First-principles data

Task: estimate the DFT-HSE06 result for Cs2AgAsSe4 (space group Fddd).
Answer: calculated direct gap Eg^dir 1.86 eV

Task: estimate the DFT-HSE06 result for Ba2PoO4 (space group Cmce).
Answer: calculated direct gap Eg^dir 0.99 eV

Q: What does DFT-HSE06 give for CsTlTa2S6 (space group Cm)?
A: The calculated direct gap Eg^dir is 1.87 eV.

Q: What does r²SCAN+rVV10 give for Sr2P2TeS5 (space group P1)?
A: The calculated direct gap Eg^dir is 2.33 eV.